{"compound": "Dy₃NSe₃", "space_group": "Pnma", "method": "r²SCAN+D4", "heat of formation [eV atom⁻¹]": -2.17}
{"compound": "BaLi₂Te₂", "space_group": "P3̄m1", "method": "DFT-r2SCAN", "K0 [GPa]": 28}
{"compound": "HfK₄O₄", "space_group": "P1̄", "system": "(110) slab", "method": "DFT-r2SCAN", "γ_surf [J m-2]": 0.41}
{"compound": "tetragonal rutile tin dioxide", "system": "copper at an interstitial site", "method": "DFT-r2SCAN", "remark": "may include the filling of a band", "interstitial copper binding energy [eV]": -3.04}